α-cristobalite SiO2(101) with 4.9 single silanols per nm², band of the scissor of CH2 bonded to C and O (3 modes per cell) at the reacting site after the step O-H* + Hf(OEt)4 → O-Hf(OEt)3* + EtOH, 1.6 nm² cell by DFT (PBEsol) (remark: such values missed their lab check in r2SCAN+rVV10; the product may have lower forms) => intensity-weighted ⟨ν̃_harm⟩ 1439 cm⁻¹